According to r²SCAN+U, Mn$_2$F$_5$ (space group P$\bar{1}$, no. 2) has a shear modulus of 30 GPa and a Young's modulus of 78 GPa.
According to r²SCAN+U, ramsdellite MnO$_2$ (space group Pnma, no. 62) has a shear modulus of 84 GPa and a Young's modulus of 212 GPa.
According to r2SCAN, inverse perovskite Sr$_3$SbN has a shear modulus of 41.6 GPa and a Young's modulus of 98 GPa.
At the r2SCAN level, CsMn$_4$As$_3$ (space group P4/mmm, no. 123) shows a shear modulus of 23 GPa and a Young's modulus of 57 GPa.
According to r²SCAN+U, La$_2$MgMnO$_6$ (space group P2$_1$/c, no. 14) has a shear modulus of 90 GPa and a Young's modulus of 227 GPa.
According to r2SCAN, Ni2CuBe3 (space group P6/mmm) has a shear modulus of 87 GPa and a Young's modulus of 221 GPa.
According to r2SCAN, CuBS2 (space group I-42d) has a shear modulus of 69 GPa and a Young's modulus of 175 GPa.
According to r²SCAN+rVV10, Ba$_2$IrTaSe$_6$ (space group R$\bar{3}$, no. 148) has a shear modulus of 22 GPa and a Young's modulus of 60 GPa.